- bare Rh(111) surface, ordered monolayer of the sulfonic acid C18H38O3S (R-SO3H → RSO3* + ½ H2, R = octadecyl), 3.22 molecules/nm², 1 per cell: rev-vdW-DF2 (remark: not checked against measurements) per-molecule reaction energy ΔEr (from the uncoated surface and gaseous reactant, ΔEr < 0 favorable) -2.49 eV, reaction energy per unit area relative to the uncoated surface and gas-phase molecules (negative = favorable) -8.0 eV/nm², work function of the unfunctionalized surface 5.46 eV
- bare GaN(101̄0) surface, ordered monolayer of the carboxylic acid C5H10O2 (R-COOH → RCOO* + H*, R = butyl, H* on a surface anion), 4.06 molecules/nm², 2 per cell: rev-vdW-DF2 (remark: this kind of calculation missed its lab check) monolayer thickness d between the uppermost atoms of the uncoated substrate and of the molecules, neglecting H 6.0 Å
- bare InAs(110) surface, surface As atom (bonded to 3 In, and to W of the adsorbate; 0.4 Å below the adsorbate-free surface's top heavy atom) beside the adsorbed product of the step WF6 → WF5* + F*, adsorption density 0.64 nm⁻²: r²SCAN ΔSCF on r²SCAN+rVV10 geometries (remark: its lab check passed, but had no case like this; the product may have lower forms; less sure, as electrons probably drifted into a level that the hole pulls down) XPS chemical shift of As 3d5/2 from the substrate component 0.30 eV, As 3d5/2 core-level shift from the substrate line (final-state part only) 0.20 eV
- gaseous SnCl2I, name: dichloroiodotin: binary-encounter-Bethe (BEB) theory on G0W0 levels//ωB97X-D3(BJ) (remark: this method missed its lab check) maximum total electron-impact ionization cross section 16.2 Å²
- a-InGaZnO (In:Ga:Zn = 2:1:1), O vacancy with one H 2.0 Å away (charge 0; as H on metal; the missing O was bonded to 2 In and 2 Zn; the metals nearest to the vacant site are In at 2.1 Å, In at 2.2 Å, Zn at 2.2 Å, Zn at 2.4 Å and Zn at 3.4 Å): HSE06 on r²SCAN geometries (remark: not checked against measurements; a learned potential made the glass; it may ionize in a larger cell; this form is never the stable one in HSE06) standard deviation σ of the entire In, Ga and H hyperfine pattern in ESR 251.5 mT, standard deviation of the full EPR spectrum due to In, Ga and H hyperfine splittings excluding the largest-contributing nucleus 71.1 mT, fractional spin participation ratio in a supercell of approximately 170 atoms 0.072
- amorphous InGaZnO₄ quenched at 270 K/ps, In atom (bonded to 4 O; 3.87 Å from the defect) at an O vacancy with one H 4.0 Å away (charge -1; as H on metal; the missing O was bonded to 2 In and 1 Ga; the metals nearest to the vacant site are Zn at 1.7 Å, In at 2.0 Å, In at 2.5 Å, Zn at 3.0 Å and Ga at 3.5 Å): LAK on r²SCAN geometries (remark: such values missed their lab check, which had only other elements; a learned potential made the glass; it may ionize in a larger cell; metals trap two of the electrons, and in HSE06 such forms are almost never as stable as charge +1) ¹¹⁵In quadrupolar coupling constant C_Q 191 MHz
- amorphous ternary oxide containing indium and zinc in a mole ratio of 2 to 1, O atom (bonded to 2 In and 2 Zn; 3.40 Å from the defect) at interstitial H (charge -1; as a hydroxyl; nearest metals Zn at 2.4 Å, In at 2.8 Å, In at 2.9 Å, In at 3.0 Å and In at 3.1 Å): r2SCAN (remark: not checked against measurements; a learned potential made the glass; metals trap two of the electrons, and in HSE06 such forms are almost never as stable as charge +1; without the cell's charged background, about 0.2 eV higher per unit of positive charge; with the core hole its sign may differ) initial-state O 1s binding energy relative to the average for oxygen in the defect-free film 0.26 eV, ΔEB(O 1s, initial state) with respect to the same site in the defect-free cell 0.14 eV
- monoclinic hafnium oxide, substitutional In impurity at the Hf site paired with an interstitial Cu atom (In_Hf–Cuᵢ), charge +1, spin 1/2, about C1 symmetry, nucleus: O with 1 Cu at 1.93 Å and 3 Hf at 2.15 to 2.21 Å, 1.93 Å from the atom with the most spin: r²SCAN on HSE06 geometries ¹⁷O quadrupole coupling constant -3.37 MHz, ∫(ρ↑ − ρ↓) dV over the atom's Voronoi cell 0.101 electrons
- Mo(110) clean surface, reaction B2H6 → H* + B2H5* (dissociative adsorption), slab model with a 1.12 nm² lateral cell: rev-vdW-DF2//r²SCAN+rVV10 (remark: not checked against measurements) ΔE_ads before reaction (negative if bound) -1.10 eV, ΔE_rxn from the separated reactants to the product -1.84 eV
- cubic yttrium oxide, substitutional Al impurity at the Y site paired with a vacancy on the O sublattice (AlY–VO), charge +2, C1 symmetry, local vibrational mode: the highest of 3: r2SCAN (remark: its lab check passed, but had no case like this; the structure may be metastable in r2SCAN) ¹⁶O → ¹⁸O isotope shift of the harmonic frequency for an O atom 1.82 Å from the defect Al atom -5.7 cm^-1
- amorphous ternary oxide containing gallium and zinc in a mole ratio of 2 to 1, O atom (bonded to 2 Ga; 2.71 Å from the defect) at an O vacancy with one H 2.8 Å away (charge -1; as H on metal; the missing O was bonded to 2 Ga and 1 Zn; the metals nearest to the vacant site are Ga at 1.5 Å, Ga at 1.5 Å, Zn at 2.6 Å, Ga at 3.5 Å and Zn at 3.5 Å): r2SCAN (remark: such values missed their lab check; a learned potential made the glass; metals trap two of the electrons) C_Q(¹⁷O) -5.37 MHz, quadrupolar asymmetry parameter ηQ 0.74
- CO* on Al/Cu-terminated η2-CuAl(001) (b < c < a), slab area 1.23 × 10⁻¹⁴ cm² per cell: rev-vdW-DF2 WF at 0.8 per nm² 4.16 eV, adsorbate Bader charge, averaged over the adlayer, at 0.8 adsorbates/nm² -0.43 e, WF at 4.1 per nm² 4.44 eV, adsorbate Bader charge, averaged over the adlayer, at 4.1 adsorbates/nm² -0.35 e, WF at 5.7 per nm² 4.46 eV, adsorbate Bader charge, averaged over the adlayer, at 5.7 adsorbates/nm² -0.35 e
- otherwise H-covered Si(001)-2×1, reaction Ga(C2H5)3(g) → Ga(C2H5)2* + C2H5* (dissociative adsorption) at neighbouring atoms of two dimers in one row (bare Si and bare Si), 2.36 nm² cell: HSE06-D3(BJ)//r²SCAN+rVV10 (remark: not checked against measurements) ΔE_ads before reaction (negative if bound) -1.19 eV, ΔE_rxn from the separated reactants to the product -3.41 eV
- Ti2AlN (space group P63/mmc), MAX-phase structure, in shear on (10-10) along [-12-10], other stresses relaxed: r2SCAN separation of the neighboring aluminum atoms pulled apart most when sheared to 17.5% strain 3.267 Å, separation of the neighboring aluminum atoms pulled apart most when sheared to 21% strain 3.334 Å, separation of the neighboring aluminum atoms pulled apart most when sheared to 24.5% strain 3.400 Å, separation of the neighboring aluminum atoms pulled apart most when sheared to 26.2% strain 3.432 Å, separation of the neighboring aluminum atoms pulled apart most when sheared to 28% strain 3.463 Å
- amorphous ternary oxide containing gallium and zinc in a mole ratio of 1 to 2, O atom (bonded to 1 Ga and 2 Zn; 3.28 Å from the defect) at an O vacancy holding one H (charge -1; as H on metal; the missing O was bonded to 3 Ga; nearest metals Ga at 1.5 Å, Ga at 1.9 Å, Ga at 2.0 Å, Zn at 2.5 Å and Zn at 3.4 Å): r2SCAN (remark: such values missed their lab check; a learned potential made the glass; it may ionize in a larger cell; metals trap two of the electrons, and in HSE06 such forms are almost never as stable as charge +1) C_Q(¹⁷O) 5.60 MHz, quadrupolar asymmetry parameter ηQ 0.75
- the gas-phase dissociative ionization e⁻ + Cu(hfac)2 → Cu(hfac) + hfac⁺ (rearranged) + 2 e⁻, hfac: hexafluoroacetylacetonato: r²SCAN-D4//ωB97X-D3(BJ) (remark: not checked against measurements) Eth (thermochemical, 0 K) 13.71 eV
- Pd₂Al₃ (space group P3̄m1, #164), isolated [0001] nanowire with a diameter of 0.63 nm, made, 10 atoms/cell, cell formula Al₆Pd₄, 300 K, I ∥ wire axis: PBEsol + non-self-consistent spin-orbit coupling on rescaled r²SCAN geometries (remark: not checked against measurements) ballistic conductance G with a rigid -0.2 eV shift of the Fermi level 3.67 G₀, ballistic conductance G with a rigid -0.1 eV shift of the Fermi level 0.797 G₀, ballistic conductance G with a rigid +0.1 eV shift of the Fermi level 0.241 G₀, ballistic conductance G with a rigid +0.2 eV shift of the Fermi level 0.943 G₀
- bare TaN(0001) in the θ phase, ending in Ta, etch step SF6(g) → 3 F (each on 1 Ta) + SF3 (near the surface, with no covalent bond to it), where the SF3 is held as a cation (SF6 breaking its S-F bond), periodic surface cell, 0.89 nm² in area: transition-state theory on r²SCAN+rVV10 (remark: not checked against measurements; its electronic state is in doubt; the surface is metastable, as it has a lower form) log10 of the rate per empty site in s⁻¹ for gas-phase reactant at 1 Torr crossing the barrier at 250 °C 4.4, log10 of the rate per empty site in s⁻¹ for gas-phase reactant at 1 Torr crossing the barrier at 600 °C 4.3
- 2H-MoS2 (space group P63/mmc), O on S's site next to a vacancy of Mo, 2H polytype, at the measured lattice, charge -2, C1 symmetry: PBEsol (remark: the structure may be metastable in r2SCAN) minimum O-Mo bond distance at the defect site 1.909 Å
- a-InGaZnO (In:Ga:Zn = 2:3:1), Ga atom (neighbours O at 1.84, 1.89 and 1.90 Å; H at 1.62 Å; nearest metal Ga at 3.01 Å; 1.62 Å from the defect) at an O vacancy holding two H (charge +2; as one H on metal and a hydroxyl; the missing O was bonded to 1 In, 2 Ga and 1 Zn; nearest metals Ga at 1.8 Å, Ga at 2.3 Å, In at 2.4 Å, Zn at 2.8 Å and Ga at 3.4 Å): r2SCAN (remark: such values missed their lab check; a learned potential made the glass; the sign means little, as η is near 1) ⁷¹Ga quadrupolar coupling constant C_Q 12.9 MHz, quadrupolar asymmetry parameter ηQ 0.90
- individual tantalum atom adsorbed on the (100) surface of copper under an equibiaxial compressive strain of 1.5%: RPBE (remark: the same calculation in r2SCAN+rVV10 missed its lab check on metal adatoms; functionals disagree on its spin) adsorption energy relative to the free atom (negative = bound) -3.822 eV
- a-InGaZnO (In:Ga:Zn = 1:1:4), Zn atom (bonded to 4 O; 2.48 Å from the defect) (the higher in shift of 2 such) at interstitial H (charge -1; as a hydroxyl; nearest metals Zn at 2.5 Å, Zn at 2.5 Å, Zn at 2.5 Å, Zn at 2.8 Å and Ga at 3.2 Å): r2SCAN (remark: not checked against measurements; a learned potential made the glass; it may ionize in a larger cell; metals trap two of the electrons, and in HSE06 such forms are almost never as stable as charge +1; without the cell's charged background, about 0.2 eV higher per unit of positive charge; with the core hole its sign may differ) initial-state Zn 1s binding energy relative to the average for zinc in the defect-free film 0.57 eV, ΔEB(Zn 1s, initial state) with respect to the same site in the defect-free cell 0.25 eV
- F replacing one Se atom in isolated 1L puckered GeSe: HSE06 (remark: the same atoms are lower as another defect; such values missed their lab check) (0/-) charge transition level above the VBM 0.88 eV, (0/-) charge transition level below the CBM 1.03 eV, ε(0/-1) vs. vacuum -4.23 eV
- interstitial hydrogen near the interfaces of a HfO₂/SiO₂ bilayer dielectric on Si(110), 0.6 Å deep in the Si from interface 1, upper Si(110) surface facing SiO₂, bonds to 1 Si at charge +1 vs. 1 Si at charge -1: HSE06 (remark: one site in one model; a metastable level; its depth differs with its charge; this method missed its lab check; includes rebonding) mass-weighted displacement ΔQ between charge states 0 and -1 8.1 amu^½ Å